PET-MAD-S 1.6 (machine-learned potential) gives Ge1 Sc2 Te1 [R-3m, No. 166] a stiffness matrix element C44 of 53.15 GPa, a Poisson's ratio from the Hill-averaged bulk and shear moduli of 0.192, a longitudinal wave velocity of the polycrystalline aggregate of 4.959 km/s, a polycrystalline shear wave velocity of 3.063 km/s and a Debye temperature (elastic) of 352.0 K.